DFT results

PBE0-D3(BJ) run on gas-phase reaction Zr(NMe2)3(OH) → Zr(NMe2)3 + OH (remark: not checked against measurements) finished: bond dissociation enthalpy at 298 K = 512.4 kJ/mol, entropy of reaction at 298 K and 1 bar = 122 J/(mol K)
r²SCAN-D4//PBE0-D3(BJ) run on gas-phase reaction BiMe2(NEt2) → BiMe2 + NEt2 (remark: not checked against measurements) finished: bond dissociation enthalpy at 298 K = 153.8 kJ/mol
ωB97M-V//PBE0-D3(BJ) run on gas-phase reaction Ti(NMe2)3 → Ti(NMe2)2 + NMe2 (remark: not checked against measurements) finished: bond dissociation enthalpy at 298 K = 346.0 kJ/mol, ΔG_rxn at 298 K and 1 bar = 289 kJ/mol, ΔG_rxn at 500 K and 1 bar = 250 kJ/mol, ΔG_rxn at 700 K and 1 bar = 212 kJ/mol
r²SCAN-D4//PBE0-D3(BJ) run on gas-phase reaction MoO → Mo + O (remark: not checked against measurements) finished: bond dissociation enthalpy at 298 K = 515.1 kJ/mol